| Crystal | Symmetry | System | Method | Remark | Result | experimental value |
|---|---|---|---|---|---|---|
| Pt8Sn (001) | No. 139 | 5.9 Å film | DFT-r2SCAN | - | WF 5.5 eV | - |
| Ti3TaNb2Ru6 | P-3m1 | neutral Ru vacancy (next to 4 Nb and 4 Ti), 36-atom cell | DFT-r2SCAN | - | near-Fermi-level density of states (DOS, window half-width ≈ 0.4 eV) 0.774 states/eV per atom | - |
| AsGa2In2P3 | No. 38 | Al replacing In (Al_In), 1 in 8 | DFT-r2SCAN | - | ΔE_sub -0.7 eV | - |
| OZn (110) | No. 108 | 13.5 Å film | DFT-PBEsol | - | VBM depth below vacuum 6.0 eV | OZn (P63mc): ionisation energy 7.82 eV (photoemission threshold) |
| Cl3MoN | No. 2 | 2D form, 2 layers | rVV10 | - | cleaving energy 0.2 J/m2 | - |
| As2W (010) | No. 12 | 9.9 Å film | DFT-PBEsol | - | WF 4.8 eV | - |
| MgYSc | P4/nmm | (100) surface, 5.0 Å film | DFT-r2SCAN | - | surface energy 1.2 J/m2 | - |
| CoCu5Ti6 (010) | No. 35 | 12.9 Å film | DFT (LDA) | - | WF 4.4 eV | - |
| orthorhombic CaZrO3 | Pnma | (001) surface, 8.3 Å film | HSE03 | doubtful: it includes the strain energy of another functional's geometry | surface energy 1.2 J/m2 | - |
| Ge2La3Ni2 | No. 71 | - | DFT-r2SCAN | - | near-Fermi-level density of states (DOS, window half-width ≈ 0.2 eV) 0.760 states/eV per atom | - |
| Hf2IrTa (110) | No. 123 | 9.2 Å film | DFT (LDA) | - | WF 3.9 eV | - |
| Ba5Sr4 (100) | No. 139 | 7.2 Å film | vdW-DF-cx | - | near-Fermi-level density of states (DOS, window half-width ≈ 0.2 eV) 0.727 states/eV per atom | - |
| CaSn2Se3 | C2/m | (010) surface, 12.7 Å film | DFT-r2SCAN | - | mean nearest-neighbor separation 2.845 Å; geometric slab thickness excluding atomic radii 10.43 Å; shortest interatomic distance 2.793 Å | - |
| PtB | R-3m | - | WC | - | near-Fermi-level density of states (DOS, window half-width ≈ 0.4 eV) 0.238 states/eV per atom | - |
| Sr3GeN3 | R-3 | Sn substituting for Ge, 1 in 6 | HISS | doubtful | calculated widest DOS gap near the Fermi level EF 1.052 eV | - |
| AsBa4Se2 | No. 63 | - | DFT (LDA) | doubtful: it includes the strain energy of another functional's geometry | formation energy from the elements -1.6 eV/atom | - |
| CaHfIr (100) | No. 129 | 11.2 Å film | r²SCAN+SOC | doubtful: it includes the strain energy of another functional's geometry | surface energy 1.3 J/m2 | - |
| BCoRh2Sc | No. 123 | Ni replacing Rh (Ni_Rh), 1 in 12 | BEEF-vdW | doubtful: it includes the strain energy of another functional's geometry | ΔE_sub 0.5 eV | - |
| Co2RbSe2 (101) | No. 139 | 3.7 Å film | DFT-PBEsol | - | net magnetic moment μ 0.5 μB/atom | - |
| ordered Hf2Se0.5S0.5 | No. 187 | Cl replacing S (Cl_S), 1 in 4 | MS-PBEl | doubtful: it includes the strain energy of another functional's geometry | ΔE_sub 2.0 eV | - |
| AgAuSn | No. 216 | neutral Sn interstitial (Sn_i), 24-atom cell, from the pure elements | DFT-r2SCAN | - | ΔEf 1.3 eV | - |
| Fe2NbTe3 | No. 11 | 2D form, 2 layers | HSEsol | - | largest atomic spin magnetic moment 3.141 Bohr magnetons | - |
| In3Ni2 | No. 164 | Ir replacing In (Ir_In) (6-fold site), 1 in 18 | PET-OMAD-S (machine-learned potential) | - | ΔE_sub 1.4 eV | - |
| MgO4Os (010) | No. 65 | 13.0 Å film | r²SCAN+D3(BJ) | - | WF 6.0 eV | - |
| WTiSiGe3 | C2 | (100) surface, 6.3 Å film | DFT-r2SCAN | - | WF 4.5 eV | - |
| HfSbTi | No. 129 | neutral Ti-site vacancy (V_Ti), 24-atom cell | BLYP | - | near-Fermi-level density of states (DOS, window half-width ≈ 0.4 eV) 0.717 states/eV per atom | - |
| Al4As5In3Sb2 | No. 8 | - | DFT-r2SCAN | - | a-axis length 7.353 Å; lattice constant b 4.245 Å; unit-cell parameter c 24.40 Å | - |
| AsCaCu | No. 157 | neutral Ca-site vacancy (V_Ca), 27-atom cell, from the pure elements | vdW-DF-C09 | doubtful: it includes the strain energy of another functional's geometry | ΔEf 4.0 eV | - |
| Ba3Hf3AsP5 | Cm | - | PET-OMat-S (machine-learned potential) | - | formation energy from the elements -1.1 eV/atom | - |
| Y2CuS2Te2O14 | P-1 | - | DFT-r2SCAN | - | largest atomic spin magnetic moment 0.698 Bohr magnetons | - |
| YScN2 | R3m | Si substituting for N (site 8 of 8), 1 in 24 | DFT-r2SCAN | - | net spin magnetisation per cell 1 Bohr magnetons; largest atomic spin magnetic moment 0.334 Bohr magnetons | - |
| Au3Zn13 | No. 38 | neutral N interstitial (N_i), 32-atom cell | DFT-r2SCAN | - | maximum atomic displacement in the host lattice 0.535 Å | - |